Simulation summary

crystal & system & method & shortest H-Ru distance (adsorbate H, surface Ru) [angstrom] \\
\hline
atomic H adsorbed on Ru(0001) precovered with 5.9 O per nm² & 1.02 nm² cell & rev-vdW-DF2 & 1.88 \\